Computed values

Task: estimate the r2SCAN+rVV10 result for the band of the symmetric Si-O stretch of OH bonded to Si (mixed with the Si-O stretch of OH bonded to Si; motion of the slab's own bonds; one mode per cell) on amorphous SiO2 with 4.1 OH per nm² (1.5 nm² cell) (remark: one small patch, and a learned potential made the glass).
Answer: bond length averaged over the stretching bonds 1.621 Å, Cartesian spring constant between the bonded atoms along the internuclear axis 27.3 eV/Å² and share of the assigned vibration in the band 48 %